harmonic transition-state theory on r2SCAN+rVV10//rev-vdW-DF2 predicts that the reaction Ni(PF3)4* → Ni(PF3)3* + PF3* on Al/Ni-terminated NiAl(110) (remark: the same calculation in rev-vdW-DF2 missed its lab check on barriers) has a log10 of the forward rate constant in s⁻¹ at 200 °C of -2.3, a log10 of the forward rate constant in s⁻¹ at 300 °C of 0.5, a log10 of the forward rate constant in s⁻¹ at 400 °C of 2.5, a 300 °C reverse rate constant per site at unit coverages, log10(k/s⁻¹) of -12.2 and a log10 of the reactive uptake coefficient per gas-surface collision at T = 300 °C of -13.0.

harmonic transition-state theory on RPBE//rev-vdW-DF2 predicts that MoO(HCl)(NH2)Cl* → MoO(NH2)Cl* + HCl* on the Mo/N-terminated β-Mo2N(001) surface has a log10 of the forward rate constant in s⁻¹ at 200 °C of 9.7, a log10 of the forward rate constant in s⁻¹ at 300 °C of 10.2, a log10 of the forward rate constant in s⁻¹ at 400 °C of 10.5 and a 300 °C reverse rate constant per site at unit coverages, log10(k/s⁻¹) of 9.0.

harmonic transition-state theory on RPBE//rev-vdW-DF2 predicts that the elementary step CH3N(CH2)CH2* + * → CH3N(CH)CH2* + H* on Mo(110) has a log10 of the forward rate constant in s⁻¹ at 200 °C of 7.5, a log10 of the forward rate constant in s⁻¹ at 300 °C of 8.5, a log10 of the forward rate constant in s⁻¹ at 400 °C of 9.2 and a 300 °C reverse rate constant per site at unit coverages, log10(k/s⁻¹) of 4.4.

harmonic transition-state theory on RPBE//rev-vdW-DF2 predicts that the elementary step cyclo[CH(O)CHCH2CHCHCH]* + O* -> cyclo[CH(O)CHCHCHCHCH]* + OH* on the Ir(111) surface has a lg(kf/s⁻¹) at 200 °C, site-normalised, unit coverages of -2.2, a lg(kf/s⁻¹) at 300 °C, site-normalised, unit coverages of 0.5, a lg(kf/s⁻¹) at 400 °C, site-normalised, unit coverages of 2.5 and a 300 °C reverse rate constant per site at unit coverages, log10(k/s⁻¹) of 0.2.

harmonic transition-state theory on optB88-vdW//rev-vdW-DF2 gives CH2CHCCH(ads) → CHCHCCH(ads) + H(ads) on Al-terminated θ-phase CuAl2(001) (remark: the same calculation in rev-vdW-DF2 missed its lab check on barriers) a log10 of the forward rate constant in s⁻¹ at 200 °C of 4.5, a log10 of the forward rate constant in s⁻¹ at 300 °C of 6.0, a log10 of the forward rate constant in s⁻¹ at 400 °C of 7.0, a 300 °C reverse rate constant per site at unit coverages, log10(k/s⁻¹) of 8.0 and a log10 of the reactive uptake coefficient per gas-surface collision at T = 300 °C of 0.0.

harmonic transition-state theory on optB88-vdW//rev-vdW-DF2 predicts that the dissociation step *Ni(CO)4 → *Ni(CO)3 + *CO on the (111) facet of NiSi terminated by both Ni and Si (remark: the same calculation in rev-vdW-DF2 missed its lab check on barriers) has a log10 of the forward rate constant in s⁻¹ at 200 °C of 10.3, a log10 of the forward rate constant in s⁻¹ at 300 °C of 10.8, a log10 of the forward rate constant in s⁻¹ at 400 °C of 11.1, a 300 °C reverse rate constant per site at unit coverages, log10(k/s⁻¹) of 4.2 and a log10 of the reactive uptake coefficient per gas-surface collision at T = 300 °C of 0.0.

harmonic transition-state theory on r2SCAN+rVV10//rev-vdW-DF2 predicts that the decomposition of the NbI adsorbate to Nb and I adatoms on silicon-terminated NbSi2(10-12) (remark: the same calculation in rev-vdW-DF2 missed its lab check on barriers) has a log10 of the forward rate constant in s⁻¹ at 200 °C of 3.8, a log10 of the forward rate constant in s⁻¹ at 300 °C of 5.3 and a log10 of the forward rate constant in s⁻¹ at 400 °C of 6.3.

harmonic transition-state theory on RPBE//rev-vdW-DF2 predicts that the reaction CH2C(O)CHC(CH)O* → CH2C(O)CHCO* + CH* on Rh(111) has a log10 of the forward rate constant in s⁻¹ at 200 °C of 6.4, a log10 of the forward rate constant in s⁻¹ at 300 °C of 7.6, a log10 of the forward rate constant in s⁻¹ at 400 °C of 8.4 and a 300 °C reverse rate constant per site at unit coverages, log10(k/s⁻¹) of 3.6.

harmonic transition-state theory on optB88-vdW//rev-vdW-DF2 gives the reaction CHCHCCHC* → CHCCCHC* + H* on Si-terminated C49-TiSi2(021) (axes a < c < b) (remark: the same calculation in rev-vdW-DF2 missed its lab check on barriers; the saddle has no imaginary mode on a rigid slab) a log10 of the forward rate constant in s⁻¹ at 200 °C of -5.1, a log10 of the forward rate constant in s⁻¹ at 300 °C of -1.8 and a log10 of the forward rate constant in s⁻¹ at 400 °C of 0.6.

harmonic transition-state theory on r2SCAN+rVV10//rev-vdW-DF2 gives the reaction HI* → H* + I* on Si-terminated hexagonal MoSi2(10-11) (remark: the same calculation in rev-vdW-DF2 missed its lab check on barriers) a log10 of the forward rate constant in s⁻¹ at 200 °C of 11.9, a log10 of the forward rate constant in s⁻¹ at 300 °C of 11.9, a log10 of the forward rate constant in s⁻¹ at 400 °C of 11.9 and a log10 of the reactive uptake coefficient per gas-surface collision at T = 300 °C of -0.3.

harmonic transition-state theory on rev-vdW-DF2 gives the elementary step MoO2Cl2* + SiH3* → MoO2Cl* + SiH3Cl* on Si-terminated Mo5Si3(110) (remark: this method missed its lab check on barriers) a lg(kf/s⁻¹) at 200 °C, site-normalised, unit coverages of 0.0, a lg(kf/s⁻¹) at 300 °C, site-normalised, unit coverages of 2.3, a lg(kf/s⁻¹) at 400 °C, site-normalised, unit coverages of 3.9 and a 300 °C reverse rate constant per site at unit coverages, log10(k/s⁻¹) of 2.1.

harmonic transition-state theory on optB88-vdW//rev-vdW-DF2 predicts that Ta((CH3)3CNH)(NH)* → Ta(NH)* + (CH3)3CNH* on the N-terminated ε-TaN(10-11) surface (remark: the same calculation in rev-vdW-DF2 missed its lab check on barriers) has a log10 of the forward rate constant in s⁻¹ at 200 °C of 5.1, a log10 of the forward rate constant in s⁻¹ at 300 °C of 6.4, a log10 of the forward rate constant in s⁻¹ at 400 °C of 7.4 and a 300 °C reverse rate constant per site at unit coverages, log10(k/s⁻¹) of 6.6.